PBEsol run on BiSb3O2S4 (Cm) (remark: doubtful: the cell and its end members may not have kept one structure) finished: energy relative to the composition-weighted average of Bi2OS2 and Sb2OS2 in their Cmc21 forms = 4.31 meV per atom